Simulation summary

Q: What does DFT-HSE06 give for InLaO [P4/nmm, tetragonal]?
A: The magnetization M is 0.00 μ_B/atom.

Q: What does DFT-r2SCAN give for Ba2CF2N2 [P-3m1, trigonal]?
A: The magnetization M is 0.00 μ_B/atom.

Q: What does r2SCAN+U give for CrP2O7 [P21]?
A: The magnetization M is 0.20 μ_B/atom.

Q: What does optB86b-vdW give for In4Pd [P4/nbm, tetragonal]?
A: The magnetization M is 0.00 μ_B/atom.

Task: estimate the DFT-r2SCAN result for Si2TaTi2 [P4/mbm, tetragonal].
Answer: magnetization M 0.00 μ_B/atom

Task: estimate the DFT-r2SCAN result for Sc4Se3Si [I4/mmm, tetragonal].
Answer: magnetization M 0.00 μ_B/atom

Q: What does HSE06+D3 give for AlDy3S6 [Cmc2_1, orthorhombic] (remark: 4f moments left out)?
A: The magnetization M is 0.00 μ_B/atom.

Task: estimate the DFT-r2SCAN result for BaHfN2 [P4/nmm].
Answer: magnetization M 0.00 μ_B/atom